Calculated properties

At the transition-state theory on ωB97M-V//r2SCAN+rVV10 level, the reaction O-H* + O-GaMe2* → (O)2GaMe* + CH4 (later ligand exchange; following O-H* + GaMe3 → O-GaMe2* + CH4; the grafted Ga is bonded to two O of the surface) on OH-terminated amorphous InGaZnO$_4$ (6.9 OH/nm²) (1.16 nm² cell) (remark: r2SCAN+rVV10 missed its lab check on barriers; one patch of a glass that a learned potential made; other bonds change too) shows a decadic logarithm of the kinetic constant for passing over the barrier, k in s⁻¹, at 100 °C of -5.2, a decadic logarithm of the kinetic constant for passing over the barrier, k in s⁻¹, at 200 °C of -1.4, a decadic logarithm of the kinetic constant for passing over the barrier, k in s⁻¹, at 300 °C of 1.1 and a decadic logarithm of the kinetic constant for passing over the barrier, k in s⁻¹, at 400 °C of 2.8.
At the LAK on r2SCAN geometries level, an H atom (neighbours Ga at 1.57 Å (which has 3 O), Ga at 2.17 Å (4 O); nearest O at 2.40 and 2.50 Å) at interstitial H (charge -1; as H on metal; nearest metals Ga at 1.6 Å, Ga at 2.2 Å, Ga at 2.5 Å, Ga at 2.6 Å and Ga at 3.2 Å) in Ga$_2$O$_3$ in the amorphous phase (remark: such values missed their lab check, which had only other elements; a learned potential made the glass; usually not the lowest form at this charge; includes a lasting rearrangement of the glass) shows a ²H quadrupole coupling constant C_Q of 0.077 MHz and an EFG tensor asymmetry of 0.22.
At the RPBE//rev-vdW-DF2 level, AlF on Mo(111) (remark: the same calculation in rev-vdW-DF2 missed its lab check) shows an E$_{ad}$ (negative = bound) of -2.71 eV and a formation energy, ΔE$_{form}$, using solid Al, HF gas and H$_2$ gas as references of -2.65 eV.
According to transition-state theory on r2SCAN+rVV10 with PBEsol's prefactor, a single Ru adatom at a B step (with a triangular microfacet), with Ge in every third site of its edge, of Ru(0001) (remark: this method missed its lab check on barriers; the adatom is metastable, as it's lower once it enters or rearranges the surface; the program warned about an electronic state; functionals disagree on its spin; the slab's magnetism may be an artefact; the added element's arrangement is assumed) has a downhill hop rate across the step edge, per path, 25 °C of 950 s⁻¹, a downhill hop rate across the step edge, per path, 100 °C of 75000 s⁻¹, a downhill hop rate across the step edge, per path, 250 °C of 1.1e+07 s⁻¹ and a downhill hop rate across the step edge, per path, 400 °C of 1.8e+08 s⁻¹.
At the DD-PBE0 on HSE06 geometries level, a C-for-Si substitution neighboring a C-for-O substitution (CSi–CO) in alpha-quartz silicon(IV) oxide (charge +1, spin 1/2, about C1 symmetry, nucleus: Si with 3 O at 1.60 to 1.62 Å and 1 C at 1.93 Å, 1.93 Å from the atom with the most spin) shows a net spin within the atom's Voronoi cell of 0.005 electrons.
According to r2SCAN+rVV10, a slab model of the monoclinic HfO$_2$ (111) surface (P21/c, free-standing, 5 cation layers) (with 2 × (O replaced by NH) on each face per 49 Å² cell) (remark: not checked against measurements) has a distance between cation planes 1 and 2, counting inward from the surface (average of top and bottom faces) of 2.767 Å and a distance between cation planes 2 and 3, counting inward from the surface (average of top and bottom faces) of 2.813 Å.
At the r2SCAN+rVV10 level, perovskite-type CaTiO$_3$ in which zirconium replaces 5 of the titanium atoms in 8 formula units (one quasi-random cell, stress-free, space group P1, pseudocubic axes a ≤ b ≤ c) (remark: not checked against measurements; includes local shifts around the defects) shows a mean polar off-centring of titanium along the a axis of 0.000 Å, a mean Ti polar displacement along the b axis of 0.081 Å and an average polar shift of Ti in the c direction of 0.079 Å.
According to a collision-limit estimate on ωB97M-V//PBE0-D3(BJ) with Lindemann falloff, the gas-phase reaction Rh(EtCp)(cod) → Rh(EtCp) + cod (cod: 1,5-cyclooctadiene) (remark: not checked against measurements; unsure, as CCSD(T) disagrees; the products need a change of spin) has an upper bound on the rate constant as log10(k/s⁻¹), 300 °C, 100 Pa N$_2$ of -9.0.
According to a collision-limit estimate on r2SCAN-D4//PBE0-D3(BJ), the gas-phase reaction SnMe2(NH2)2 → SnMe(NH2)2 + Me (remark: not checked against measurements) has an upper limit of log10 k∞ (k∞ in s⁻¹) at 200 °C of -8.2, an upper limit of log10 k∞ (k∞ in s⁻¹) at 300 °C of -3.5 and an upper limit of log10 k∞ (k∞ in s⁻¹) at 400 °C of -0.2.
According to PBEsol (partly with r2SCAN force constants) + T-matrix and Boltzmann transport, Si in an interstitial position (Si$_\text{i}$) in corundum (aluminum(III) oxide) (charge +4, no free-carrier scattering, 1e20 defects/cm³) (remark: the same calculation in r2SCAN missed its lab check on dopants that give free carriers; the defect's scattering is probably a little low) has an avg. phonon-defect relaxation rate 1/τ$_{def}$ (f = 2 THz) of 3.0 ns⁻¹, an avg. phonon-defect relaxation rate 1/τ$_{def}$ (f = 3 THz) of 16 ns⁻¹, an avg. phonon-defect relaxation rate 1/τ$_{def}$ (f = 4 THz) of 51 ns⁻¹, an avg. phonon-defect relaxation rate 1/τ$_{def}$ (f = 6 THz) of 330 ns⁻¹, an avg. phonon-defect relaxation rate 1/τ$_{def}$ (f = 8 THz) of 250 ns⁻¹ and an avg. phonon-defect relaxation rate 1/τ$_{def}$ (f = 12 THz) of 280 ns⁻¹.
At the ωB97M-V without VV10//ωB97X-D3(BJ) level, gaseous SH(OMe) (name: hydrido(methoxo)sulfur) (remark: not checked against measurements) shows a mean static electronic polarizability volume α′ of 6.15 Å³.
At the r2SCAN with HSE06 band edges level, a H-for-O substitution (HO) in tungstia [P2$_1$/c, monoclinic] (on the 4e site with 2 W neighbours at a mean 1.91 Å) (remark: a lower state may be missing; a further charge may be stable; this method missed its lab check) shows a max. stable charge state q of 1 e and a minimum stable charge state of 0.00 e.